Ru(tmm)(CO)3 adsorbed on Al-terminated RuAl(100), tmm: trimethylenemethane
functional: detailed balance with unit sticking on r2SCAN+rVV10//rev-vdW-DF2
remark: the same calculation in rev-vdW-DF2 missed its lab check on binding energies
log10(k_d/s⁻¹) for desorption at 200 °C: 1.8
log10(k_d/s⁻¹) for desorption at 300 °C: 4.6
log10(k_d/s⁻¹) for desorption at 400 °C: 6.5

Ru(0001) fully covered with fcc-site H, N atom (in C6H19N2Si, which has no bond to the surface; bonded to H, 2 C and Si) of reacted SiMe2(NMe2)2 (turned into C6H19N2Si (with H from the slab, with no bond to the surface)), coverage 0.99 per nm²
functional: r2SCAN ΔSCF on r2SCAN+rVV10 geometries
remark: its lab check passed, but had no case like this; other products may be lower; the hole is probably overscreened in this small cell; a charge-transfer final state, so the main line may lie higher
nitrogen 1s electron binding energy below the Fermi level after calibration against a single experimental peak: 401.86 eV

OH-terminated α-quartz SiO₂(0001) (geminal silanols, 9.7 OH/nm²), etch step (*O)SiF3 + MeOH(g) → *OH + SiF3(OCH3)(g) (MeOH breaking the last Si-O back bond; once the site has reacted with 1 HF), 1.44 nm² cell
functional: transition-state theory on HSE06-D3(BJ)//r2SCAN+rVV10 with a CCSD(T) cluster correction
remark: r2SCAN+rVV10 missed its lab check on barriers
decadic logarithm of the barrier-crossing frequency per vacant site in s⁻¹ from the gas at 1 Torr and 25 °C: -12.1
decadic logarithm of the barrier-crossing frequency per vacant site in s⁻¹ from the gas at 1 Torr and 250 °C: -6.7
decadic logarithm of the barrier-crossing frequency per vacant site in s⁻¹ from the gas at 1 Torr and 600 °C: -3.6
log base 10 of the per-second reaction rate constant of the adsorbed species at 25 °C: -7.4
log base 10 of the per-second reaction rate constant of the adsorbed species at 250 °C: 1.7
log base 10 of the per-second reaction rate constant of the adsorbed species at 600 °C: 6.5

melt-quenched amorphous InGaZnO₄ (quench rate 3 K/ps), O atom (neighbours Zn at 1.84 Å (which has 4 O), Zn at 1.91 Å (4 O), In at 2.03 Å (5 O); 2.3 Å from the defect) at an O vacancy holding one H (charge -1; as H on metal; the missing O was bonded to 2 In and 1 Zn; nearest metals In at 1.8 Å, In at 1.8 Å, Zn at 2.0 Å, Ga at 3.0 Å and Ga at 3.4 Å)
functional: HSE06 on r2SCAN geometries
remark: such values missed their lab check; a learned potential made the glass; metals trap two of the electrons, and in HSE06 such forms are almost never as stable as charge +1
¹⁷O quadrupole coupling constant (C_Q): 4.96 MHz
quadrupolar asymmetry parameter η_Q: 0.37

amorphous phase of In-Ga-Zn-O with 10:1:1 cation stoichiometry, O atom (neighbours Zn at 1.92 Å (which has 4 O), In at 2.07 Å (6 O), In at 2.11 Å (6 O)), defect-free, quenched sample 3
functional: r2SCAN ΔSCF
remark: not checked against measurements; a learned potential made the glass
O 1s binding energy relative to the average for oxygen in the defect-free film: -0.53 eV

amorphous phase of In-Ga-Zn-O with 3:1:2 cation stoichiometry, Zn atom (bonded to 4 O; 3.55 Å from the defect) at interstitial H (charge -1; as H on metal; nearest metals Ga at 1.6 Å, Zn at 2.1 Å, In at 3.1 Å, Zn at 3.2 Å and In at 3.3 Å)
functional: r2SCAN meta-GGA
remark: not checked against measurements; a learned potential made the glass; usually not the lowest form at this charge; includes a lasting rearrangement of the glass; without the cell's charged background, about 0.2 eV higher per unit of positive charge; with the core hole its sign may differ
initial-state Zn 1s binding energy relative to the average for zinc in the defect-free film: -0.23 eV
defect-induced initial-state shift in the Zn 1s binding energy of the same atom: -0.03 eV

N on O's site in amorphous In-Ga-Zn oxide (In:Ga:Zn = 3:2:1), at an O site originally bonded to Ga at 1.97 Å, In at 2.12 Å, In at 2.19 Å, In at 2.22 Å
functional: HSE06 hybrid DFT
remark: a learned potential made the glass; not checked against measurements, and a related check on crystals missed; one site in one model
(+1/-1) CTL above the VBM: 1.54 eV

bare TiN(100), reaction [C4H9S]* + Mo(MeCp)(CO)2(NO) → [C4H9S]Mo(MeCp)(CO)(NO)* + CO (Mo(MeCp)(CO)2(NO) = dicarbonyl(methylcyclopentadienyl)(nitrosyl)molybdenum) at a full inhibitor layer of butanethiol (bound by BuSH → C4H9S* + ½ H2; 5.6 per nm²), less one molecule per cell,, 1.78 nm² cell
functional: rev-vdW-DF2//r2SCAN+rVV10
remark: not checked against measurements; other bonds change too; the reference layer relaxed to a lower form
reaction energy from the separated reactants to the adsorbed products: 1.00 eV
overall energy change of reaction from isolated reactants to isolated products: 1.13 eV

titanium trialuminide (TiAl₃) [I4/mmm, #139], O interstitial, another low site, O next to 1 Ti and 4 Al, 1.83 Å from the nearest ideal Ti site
functional: r2SCAN+rVV10 on rescaled r2SCAN geometries
remark: not checked against measurements
E − E_ref (no ZPE, ref. = most stable site in r2SCAN, with O adjacent to 3 Al + 2 Ti): 0.02 eV

Ir(111), with a quarter layer of O in fcc hollows (2×2), N atom (in C10H28N5Ta; bonded to 2 C and Ta; N-C 1.45 to 1.46 Å, N-Ta 2.01 Å; one of 3 alike) of reacted Ta(NMe2)5 (split into C10H28N5Ta (on Ir and O) and 2 × H (on Ir)), coverage 0.98 per nm²
functional: r2SCAN on r2SCAN+rVV10 geometries
remark: other products may be lower
Bader atomic charge q(N) in the electronic ground state: -1.23 e
net Bader charge of the core-ionized nitrogen atom, core-hole charge included: -1.18 e
gain in QTAIM electron population of the adsorbate due to the core hole (exaggerates the charge transfer): 0.57

nonpolar o-phase (Pbcn) HfO₂ (111) film with 5 layers of metal ions and vacuum on both sides, indexed on a 4.9 × 5.7 × 5.2 Å cell, with 4 H2O taken up on each face per 48 Å² cell
functional: r2SCAN+rVV10
remark: not checked against measurements
longitudinal surface stress along the 7.15 Å edge of the surface cell (negative if compressive): 0.09 N/m
tension-positive surface stress at right angles to the cell's 7.15 Å side: 0.15 N/m
absolute value of the shear surface stress τ_xy with x parallel to the 7.15 Å lattice vector: 0.26 N/m

reaction CH₃CN* + O* → CH₂CN* + OH* on the Ni(111) surface
functional: RPBE//rev-vdW-DF2
remark: not checked against measurements
ΔE_r (each adsorbed species calculated separately): 0.72 eV

gas-phase dissociation Si(OH)(OEt) → Si(OH) + OEt
functional: PBE0-D3(BJ)//ωB97X-D3(BJ)
remark: not checked against measurements; a structure keeps a stray imaginary mode
bond strength (BDE, 0 K): 4.54 eV

aqueous equilibrium [FeCl3(H2O)2]⁻ ⇌ [FeCl3(OH)]²⁻ + H2O + H⁺
functional: LC-ωPBE-D3(BJ)/SMD//B3LYP-D4 with no outer waters and a literature proton hydration energy
remark: the same calculation in ωB97M-V/SMD missed its lab check; the method's mean absolute error on like measurements is 4.1 log units
pKa (25 °C): 11.6

clean Mo(110), reaction MoO2Cl2 → MoO2Cl* + Cl* at a full inhibitor layer of 1,2,4-triazole (bound by triazole → C2H3N3*; 2.6 per nm²), less one molecule per cell,, 1.54 nm² cell, gas at 10 Pa
functional: transition-state theory on rev-vdW-DF2//r2SCAN+rVV10
remark: not checked against measurements; an upper limit; with estimated vibrations
common logarithm of the net per-site reaction rate in s⁻¹ at 250 °C, competition from other reactions ignored: 4.2
common logarithm of the net per-site reaction rate in s⁻¹ at 400 °C, competition from other reactions ignored: 4.2
common logarithm of the net per-site reaction rate in s⁻¹ at 550 °C, competition from other reactions ignored: 4.1

porous organosilicate glass (SiCOH) with two methyl groups to three Si (modelled as Si27C18O45H54), reaction Si-CH3 + HCl → Si-Cl + CH4 of one molecule with one Si-CH3 bond, at the bond with the lowest transition state found
functional: rev-vdW-DF2 on r2SCAN+rVV10 geometries
remark: barely checked against measurements; the glass is a bond-switching model; probably about 0.2 eV too low, to judge by coupled cluster on molecules
E_a (from the molecule's lowest state next to the bond): 1.86 eV

surface reaction CH₃NHCH₂* → CH₃NHCH* + H* on the Ni-terminated δ-Ni₂Si(100) surface (axes b < a < c)
functional: harmonic transition-state theory on RPBE//rev-vdW-DF2
log10 of the forward rate coefficient in s⁻¹ at 200 °C: 5.8
log10 of the forward rate coefficient in s⁻¹ at 300 °C: 7.1
log10 of the forward rate coefficient in s⁻¹ at 400 °C: 8.1
log10 of the site-normalized backward rate constant in s⁻¹ at unit coverages, 300 °C: 9.0

initially clean Al(100) after adsorption of 6.3 Cl atoms per nm², reaction Cl(g) → Cl(surface), 1.27 nm² cell
functional: RPBE//r2SCAN+rVV10
remark: r2SCAN+rVV10 missed its lab check; a rebuilt layer, which a real surface needn't reach
ΔE_r averaged over coverage from 0 to this value: -3.27 eV

thermal ALD of TaSi2 on Si-terminated TaSi2(10-12) from Ta(CH3)3Cl2, then SiH3CH3, doses: 10 Pa for 2 s then 100 Pa for 10 s, with 5 s purges
functional: a mean-field microkinetic model on r2SCAN+rVV10//rev-vdW-DF2 (worse than guessing on published processes)
remark: this model missed its lab check; the model has no sink for the precursor's carbon, so any that stays limits growth; saturation is unsure, as dense layers rebuild the surface; no growth of TaSi2, with solid C favoured; that may be false, as this functional puts deposition too far uphill
net Si gain per ALD cycle at a substrate temperature of 200 °C: 0.00 atoms/nm²
net Ta gain per ALD cycle at a substrate temperature of 200 °C: 0.00 atoms/nm²

gaseous TeI2, name: tellurium diiodide
functional: binary-encounter-Bethe (BEB) theory on Hartree-Fock orbitals with an ωB97M-V threshold
remark: not checked against measurements
Maxwellian EII rate coefficient at kT_e = 2 eV: 1.1e-15 m³/s
Maxwellian EII rate coefficient at kT_e = 3 eV: 7e-15 m³/s
Maxwellian EII rate coefficient at kT_e = 5 eV: 3.6e-14 m³/s
Maxwellian EII rate coefficient at kT_e = 10 eV: 1.5e-13 m³/s

amorphous phase of In-Ga-Zn-O with 1:1:4 cation stoichiometry, Zn atom (neighbours O at 1.95, 1.98, 2.08 and 2.18 Å; H at 1.73 Å; nearest metal Zn at 3.06 Å; 1.73 Å from the defect) at interstitial H (charge 0; as H on metal; nearest metals Zn at 1.7 Å, Zn at 2.0 Å, Zn at 3.0 Å, Zn at 3.2 Å and In at 3.3 Å)
functional: LAK on r2SCAN geometries
remark: a learned potential made the glass; the structure isn't a minimum in HSE06; the isotropic part lacks core polarization; this form is never the stable one in HSE06
a_iso(⁶⁷Zn): -71.2 MHz
⁶⁷Zn hyperfine principal value (smallest in magnitude): -52.0 MHz
principal ⁶⁷Zn hyperfine coupling constant of intermediate magnitude: -68.9 MHz
largest-magnitude principal value of the ⁶⁷Zn hyperfine tensor: -92.7 MHz

Si–O bond cleavage in SiH₃–OSiH₃ (HSQ cluster model) by OH⁻ in aqueous solution, 3 further explicit waters, etchant at 1 mol/L, associative path
functional: ωB97M-V/C-PCM//B3LYP-D4
remark: this method missed its lab check; rough, as its top isn't a saddle
free energy of activation ΔG_act (25 °C, max. rise from reactants or any prior minimum): 42.5 kJ/mol
log10 of the Eyring rate constant per bond (s⁻¹) at 25 °C and 1 M etchant: 5.4

bare α-Al2O3(0001), ordered monolayer of the thiol C2H6S (R-SH → RS* + H*, R = ethyl, H* on a surface anion)
functional: optB88-vdW on rev-vdW-DF2 geometries
remark: not checked against measurements; a small difference, which magnifies errors
reaction energy per additional molecule as coverage goes from 2.56 to 3.41 nm⁻² (negative if favourable): -1.7 eV
reaction energy per additional molecule as coverage goes from 3.41 to 5.11 nm⁻² (negative if favourable): -1.6 eV

w-Al₀.₆₇Sc₀.₃₃N:B with B at 4.17% of cation sites, stress-free, one quasi-random Al30Sc16B2N48 cell
functional: DFT-LDA
remark: not checked against measurements
lattice constant a: 3.247 angstrom
c-axis lattice parameter: 4.840 angstrom

second intermediate in the aqueous cleavage of the Si-O bond of Si(OSi(OH)3)(OH)2-OSi(OH)3 (a cluster model of SiO2) by HF2⁻, 3 further explicit waters, etchant at 1 mol/L, associative path; at this point: adduct
functional: B3LYP-D4/C-PCM
interatomic distance r(Si-O) for the bond to the departing group: 1.919 angstrom
silicon–fluorine distance in the new bond: 1.694 angstrom
angle of the new bond relative to the bond to the leaving group: 177 deg

clean ZnO(101̄0) surface (wurtzite, B4), reaction Hf(NEtMe)4 → Hf(NEtMe)3* + NEtMe* (dissociative adsorption), 1.34 nm² cell
functional: RPBE//r2SCAN+rVV10
remark: r2SCAN+rVV10 missed its lab check on barriers; a higher saddle may lie on the way; a lower path may exist; crowded by its periodic images; other bonds change too; the saddle covers only a later part of the step
barrier height referenced to the adsorbed state: 1.18 eV
ΔE‡ measured from the infinitely separated reactants: 0.79 eV
reverse activation energy from an intermediate: 0.45 eV

cleavage of hydrogen from surface-bound PH₂, with PH and H both staying adsorbed, on Mo₃Si(110) terminated by silicon
functional: r2SCAN+rVV10//rev-vdW-DF2
remark: the same calculation in rev-vdW-DF2 missed its lab check
intrinsic activation energy of the surface step, from the adsorbed reactant: 0.22 eV

gallium nitride (GaN) [P6₃mc, #186], wurtzite structure, under a constant hydrostatic pressure of 8 GPa, in tension along [2-1-10], other stresses relaxed, stress and strain counted from the hydrostatic state
functional: HSE06 on r2SCAN geometries
remark: on a coarse k-mesh that may miss the band edges
E_g at the highest stress reached with r2SCAN: 2.25 eV

gas-phase reaction Ir(Me-amd)(C2H4)2 + NH3 → Ir(NH2)(C2H4)2 + HMe-amd, Me-amd: N,N'-dimethylacetamidinato
functional: CCSD(T)//PBE0-D3(BJ)
remark: not checked against measurements; the saddle lies below the separated products; the reactants first form a complex; the barrier from the reactants' complex may be much higher
single-step enthalpy of the transition state relative to separated reactants at 298 K: -7.1 kJ/mol

gaseous PH2(NEtMe), name: (ethylmethylamino)phosphine
functional: ωB97M-V without VV10//ωB97X-D3(BJ)
remark: not checked against measurements
isotropic static electronic polarizability: 11.2 Å³

amorphous phase of In-Ga-Zn-O with 1:3:6 cation stoichiometry, H atom (of a hydroxyl; nearest O at 0.982 and 1.72 Å; its O has Ga at 1.85 Å (which has 5 O), Ga at 2.04 Å (5 O)) at interstitial H (charge +1; as a hydroxyl; nearest metals Zn at 2.4 Å, Ga at 2.4 Å, Ga at 2.5 Å, Ga at 2.5 Å and Zn at 2.6 Å)
functional: LAK on r2SCAN geometries
remark: such values missed their lab check, which had only other elements; a learned potential made the glass; includes a lasting rearrangement of the glass
electric quadrupole coupling constant C_Q of the ²H nucleus: 0.230 MHz
quadrupolar asymmetry parameter η_Q: 0.11

gallium phosphide (GaP) [F4̄3m, #216], Sc substituting for Ga at the (111) coherent twin boundary, a rotation twin, charge 0
functional: HSE06 on r2SCAN geometries (VASP)
remark: not checked against measurements
segregation energy at the site closest to the fault plane (negative = bound): -0.043 eV
ΔE_seg (most favorable site near the fault, negative = segregation favored): -0.059 eV